Si (silicon) [R-3m], neutral vacancy (VSi), 32-atom supercell at +1% (111) epitaxial strain by DFT (PBE) (remark: doubtful: the moment doesn't fit the electron count, so bands are partly filled on this k-mesh) -> net magnetic moment of the simulation cell (spin only) 0.627 μB, highest spin moment of any atom 0.180 μB
WMoS3Se [P3m1], neutral Se-on-S antisite (site 3 of 3), 24-atom cell, from the pure elements by rev-vdW-DF2 (remark: doubtful: it includes the strain energy of another functional's geometry) -> defect formation energy 0.66 eV